First-principles data

At the PBEsol level, the (0 1 0) surface plane of gadolinium monosilicide (GdSi) (Pnma) (t_film = 7.7 Å) shows a density of states within about 0.2 eV of the Fermi energy of 0.963 states/eV per atom, a DOS spin polarization near EF of -35.62 % and a highest spin magnetic moment among all atomic sites of 7.164 μB.
At the HSE06 level, the (11-20) surface of Sr2NiGe (R3m) (6.3 Å film) shows a density of states within about 0.2 eV of the Fermi energy of 0.697 states/eV per atom.
At the HSE06 level, the (1 0 0) surface plane of Au8Al (C2/m) (t_film = 13.2 Å) shows a computed electronic band gap of 0.0 eV.
At the BLYP level, CsKSc2Te4 (C2/m) shows a computed electronic band gap of 0.9 eV.